First-principles data

## CdMg₃ZnSTe₄ in Cm
LDA results
remark: doubtful: it includes the strain energy of another functional's geometry
CdZn₄STe₄–CdMg₄STe₄ mixing energy (Imm2 endmembers as reference): 2.670 meV per atom